{"formula": "CGeSi2", "sg": "No. 160", "xc": "BLYP", "density of states at the Fermi level [states/eV per atom]": 0.223, "mean Fermi velocity [10⁵ m/s]": 7.786}
{"formula": "S2Se2SnTi", "sg": "No. 6", "xc": "r2SCAN+D3(BJ)-ATM", "density of states at the Fermi level [states/eV per atom]": 0.195}
{"formula": "tantalum niobium germanide Ta2NbGe6", "sg": "No. 21", "case": "(001)-oriented surface, 13.5 Å film", "xc": "GGA-PBEsol", "density of states at the Fermi level [states/eV per atom]": 0.709}
{"formula": "B1 CHf (110) surface", "case": "8.1 Å film", "xc": "GGA-PBE", "remark": "doubtful", "density of states at the Fermi level [states/eV per atom]": 0.406}
{"formula": "intermetallic Ta5Nb (100) surface", "sg": "No. 10", "case": "5.7 Å film", "xc": "r2SCAN+D3(BJ)-ATM", "remark": "doubtful", "density of states at the Fermi level [states/eV per atom]": 1.083}
{"formula": "tantalum selenide TaSe2", "sg": "No. 194", "case": "nanosheet, 2 layers", "xc": "WC", "density of states at the Fermi level [states/eV per atom]": 0.917}
{"formula": "intermetallic PdAg2", "case": "slab model of the (001) surface, about 9 Å thick ({110} on the underlying cubic axes)", "xc": "GGA-PBE", "density of states at the Fermi level [states/eV per atom]": 0.279}
{"formula": "cobalt palladium silicide CoPdSi2", "sg": "No. 4", "case": "(001)-oriented surface, 4.6 Å film", "xc": "GGA-PBEsol", "density of states at the Fermi level [states/eV per atom]": 0.370}
{"formula": "Co2NiSi6", "sg": "I4/mmm", "xc": "PW91", "density of states at the Fermi level [states/eV per atom]": 0.234}
{"formula": "tin copper oxide SnCuO2", "sg": "No. 99", "xc": "r²SCAN", "remark": "doubtful", "density of states at the Fermi level [states/eV per atom]": 0.336, "mean Fermi velocity [10⁵ m/s]": 4.006}
{"formula": "TiMo", "sg": "Cmmm", "case": "(100) surface, 11.1 Å film", "xc": "PW91", "remark": "doubtful", "density of states at the Fermi level [states/eV per atom]": 1.315}
{"formula": "bcc In (111) surface", "case": "6.6 Å film", "xc": "GGA-PBEsol", "remark": "doubtful", "density of states at the Fermi level [states/eV per atom]": 0.532}